First-principles data

TaIrCuAl [F-43m, no. 216]; r²SCAN; nearest neighbours (Ir–Al): 2.66 Å; nearest neighbours (Ta–Cu): 2.66 Å; nearest neighbours (Ta–Ir): 2.66 Å
Zr6Pt7Ga16 [Fm-3m]; r²SCAN; nearest neighbours (Pt–Ga): 2.55 Å; nearest neighbours (Zr–Ga): 2.77 Å
IrCu4Zn4 [I4/mmm, no. 139]; r²SCAN; nearest neighbours (Cu–Cu): 2.50 Å; nearest neighbours (Cu–Zn): 2.59 Å; nearest neighbours (Ir–Zn): 2.63 Å
Na4InSbO6 [C2]; r²SCAN; nearest neighbours (Sb–O): 2.01 Å; nearest neighbours (In–O): 2.19 Å; nearest neighbours (Na–O): 2.30 Å
Ca3BiP [Pnma, no. 62]; r²SCAN+rVV10; nearest neighbours (Ca–P): 2.78 Å; nearest neighbours (Ca–Bi): 3.21 Å
ZrSnPo [P4/nmm, no. 129]; r²SCAN+rVV10; nearest neighbours (Sn–Sn): 2.93 Å; nearest neighbours (Zr–Sn): 3.08 Å; nearest neighbours (Zr–Po): 3.13 Å
ZrTaV2Ge2 [P4mm, no. 99]; r²SCAN; nearest neighbours (V–Ge): 2.57 Å; nearest neighbours (Ta–Ge): 2.69 Å; nearest neighbours (Zr–Ge): 2.71 Å
YPd5Ge2 [Immm, no. 71]; r²SCAN; nearest neighbours (Pd–Ge): 2.41 Å; nearest neighbours (Y–Ge): 3.13 Å
Pd14PtSe [Amm2, no. 38]; r²SCAN; nearest neighbours (Pd–Se): 2.51 Å; nearest neighbours (Pd–Pt): 2.72 Å; nearest neighbours (Pd–Pd): 2.74 Å
Hf2NbCo2 [Immm]; r²SCAN; nearest neighbours (Nb–Co): 2.39 Å; nearest neighbours (Hf–Co): 2.79 Å
LaY2NpO8 [P2/m, no. 10]; r²SCAN; nearest neighbours (Np–O): 2.07 Å; nearest neighbours (Y–O): 2.24 Å; nearest neighbours (La–O): 2.37 Å
Cu4GeS4 [P21/c, no. 14]; r²SCAN; nearest neighbours (Cu–S): 2.21 Å; nearest neighbours (Ge–S): 2.24 Å
Y4GePTe2 [P2/m, no. 10]; r²SCAN+rVV10; nearest neighbours (Y–P): 2.84 Å; nearest neighbours (Y–Ge): 2.85 Å; nearest neighbours (Y–Te): 3.12 Å
LaYMg17 [R3m]; r²SCAN; nearest neighbours (Mg–Mg): 2.94 Å; nearest neighbours (Y–Mg): 3.49 Å; nearest neighbours (La–Mg): 3.57 Å
Na3LaY2Te6 [C2/m]; r²SCAN+rVV10; nearest neighbours (Y–Te): 3.09 Å; nearest neighbours (Na–Te): 3.16 Å; nearest neighbours (La–Te): 3.20 Å
Sn2VCl6 [P21/c, no. 14]; r²SCAN+U+rVV10; nearest neighbours (V–Cl): 2.48 Å; nearest neighbours (Sn–Cl): 2.60 Å
TaW8 [I4/mmm, no. 139]; r²SCAN; nearest neighbours (W–W): 2.71 Å; nearest neighbours (Ta–W): 2.78 Å
KCuAuBr6 [P1, no. 1]; r²SCAN+rVV10; nearest neighbours (Cu–Br): 2.35 Å; nearest neighbours (Au–Br): 2.43 Å; nearest neighbours (K–Br): 3.17 Å
HfPdAl2 [Cmcm, no. 63]; r²SCAN; nearest neighbours (Pd–Al): 2.49 Å; nearest neighbours (Hf–Pd): 2.74 Å
(ClF2)(AsF6) [C2/c]; r²SCAN+rVV10; nearest neighbours (Cl–F): 1.58 Å; nearest neighbours (As–F): 1.72 Å
uranium antimonide [R-3m, no. 166]; r²SCAN+rVV10; nearest neighbours (U–Sb): 3.14 Å
LaPd2Sn [P63/mmc, no. 194]; r²SCAN; nearest neighbours (Pd–Sn): 2.77 Å; nearest neighbours (La–Pd): 3.05 Å
La6PtBi2 [P-62m, no. 189]; r²SCAN+rVV10; nearest neighbours (La–Pt): 3.02 Å; nearest neighbours (La–Bi): 3.43 Å
V4MoAl [P4/mmm]; r²SCAN; nearest neighbours (V–V): 2.59 Å; nearest neighbours (V–Mo): 2.65 Å; nearest neighbours (V–Al): 2.70 Å
TaPtTe2 [P21/c, no. 14]; r²SCAN+rVV10; nearest neighbours (Pt–Te): 2.62 Å; nearest neighbours (Ta–Te): 2.80 Å
MgFePd2 [P4/mmm, no. 123]; r²SCAN; nearest neighbours (Fe–Pd): 2.62 Å; nearest neighbours (Mg–Pd): 2.77 Å
V2PdC [P63/mmc, no. 194]; r²SCAN; nearest neighbours (V–C): 2.00 Å; nearest neighbours (V–Pd): 2.72 Å
TiRhPdZn [F-43m, no. 216]; r²SCAN; nearest neighbours (Rh–Zn): 2.65 Å; nearest neighbours (Ti–Pd): 2.65 Å; nearest neighbours (Ti–Rh): 2.65 Å
La3Mg2Au3In [Amm2]; r²SCAN; nearest neighbours (Mg–Au): 2.78 Å; nearest neighbours (Au–In): 2.94 Å; nearest neighbours (La–Au): 3.15 Å
CaCuIn3 [Pnma, no. 62]; r²SCAN; nearest neighbours (Cu–In): 2.63 Å; nearest neighbours (Ca–Cu): 3.26 Å
Fr2LiInSb2 [Ibam, no. 72]; r²SCAN+rVV10; nearest neighbours (In–Sb): 2.91 Å; nearest neighbours (Li–Sb): 3.01 Å; nearest neighbours (Fr–Sb): 3.86 Å
CsCuBrF2 [Cmcm, no. 63]; r²SCAN; nearest neighbours (Cu–F): 1.81 Å; nearest neighbours (Cu–Br): 2.82 Å; nearest neighbours (Cs–F): 2.97 Å